First-principles data

With r2SCAN+rVV10, we obtain for Sc2Ge2O7 (space group P21/c) a density of 4.29 g/cm3, an E_hull (compound itself excluded from the hull) of 104 meV atom⁻¹ and a cohesive energy of the solid of 6.06 eV atom⁻¹.
Calculations on the (001) surface of KPdSn3 (space group I4mm) with r²SCAN (remark: on the first side of (001), C next to Pd, O to K, Pd and Sn) yield a r2SCAN dissociative adsorption energy of CO2 (adjacent fragments) of 0.32 eV.
With r2SCAN+rVV10, we obtain for a (011) slab of ZnGaPbSb3 (space group Imm2) a surface energy γ of 0.6 J/m².
With r²SCAN, we obtain for K3As2Te4 (space group P21/c) an elastic shear modulus of 6 GPa and a modulus of elasticity in tension of 15 GPa.